- PtSrSbAs (#8): r2SCAN meta-GGA (remark: doubtful: it includes the strain energy of another functional's geometry) ΔE vs. Amm2 order -1.106 meV/atom
- BaSrZr2O6 (Fm-3m): DFT (PBEsol) (remark: doubtful: the cells may differ in a second way, such as a distortion that only some of them made, so their differences needn't come from the stated change) ΔE vs. Amm2 order 3.164 meV/atom
- Sc2InGaN4 (Imm2): DFT (PBEsol) ΔE vs. Amm2 order -14.37 meV/atom
- HgAg₂Yb₃Ge₃ (#44): DFT (PBEsol) ΔE vs. Amm2 order 0.489 meV/atom
- NiPdPtFe₅ (#74): GAM (remark: doubtful: it includes the strain energy of another functional's geometry) ΔE vs. Amm2 order -0.597 meV/atom
- MoVB₂ (#2): GAM (remark: doubtful: it includes the strain energy of another functional's geometry) ΔE vs. Amm2 order 20.23 meV/atom
- Hg₂Cd₂SeTe₃ (#8): revPBE0 (remark: doubtful: it includes the strain energy of another functional's geometry) ΔE vs. Amm2 order -0.037 meV/atom
- CdPb3SSe3 (Immm), Imm2 order with 42% unlike pairs: HSE06 hybrid DFT (remark: doubtful: it includes the strain energy of another functional's geometry) ΔE vs. Amm2 order 4.734 meV/atom
- NbVB2 (P21/m), P21/m order with 60% unlike pairs: RPA@r2SCAN ΔE vs. Amm2 order 13.57 meV/atom
- Nb3VAu2 (P1): RPA@r2SCAN ΔE vs. Amm2 order 7.369 meV/atom
- Mg3Y2CuAu (P1): optB88-vdW (remark: doubtful: it includes the strain energy of another functional's geometry) ΔE vs. Amm2 order 0.307 meV/atom
- InTlKF₇ (#71), Imm2 order with 100% unlike pairs: vdW-DF-cx (remark: doubtful: it includes the strain energy of another functional's geometry) ΔE vs. Amm2 order -2.462 meV/atom
- ordered Sn₀.₂₅Ge₀.₁₂₅Si₀.₆₂₅ (#44): WC (remark: doubtful: it includes the strain energy of another functional's geometry) ΔE vs. Amm2 order 11.55 meV/atom
- Zr₂IClBr₄ (#8), Cm order with 67% unlike pairs: HSE06+D3 ΔE vs. Amm2 order 0.161 meV/atom